Crystal, Space group, Case, Theory, Remark, Result
silicon-I, -, "point defect Tc_{i}, charge 0, spin 1/2, about D2d symmetry, nucleus: Si with 4 Si at 2.35 to 2.39 Å and 1 Tc at 2.74 Å, 2.74 Å from the atom with the most spin, mean of 4 alike", PBEsol on HSE06 geometries, not a gapped ground state in this method; sensitive to the k-mesh, net spin on the atom (in its Voronoi cell) 0.011 electrons
4H-silicon carbide, P6_3mc, "point defect Fe_{Si}, 4H polytype, charge 0, spin 2, on the hexagonal site of Si, about Cs symmetry, nucleus: Si with 4 C at 1.87 to 1.89 Å, 3.1 Å from the atom with the most spin, mean of 4 alike", HSE, -, net spin on the atom (in its Voronoi cell) 0.020 electrons; net s spin on the atom (in its PAW sphere) 0.004 electrons; net p spin on the atom (in its PAW sphere) 0.008 electrons; net d spin on the atom (in its PAW sphere) 0.002 electrons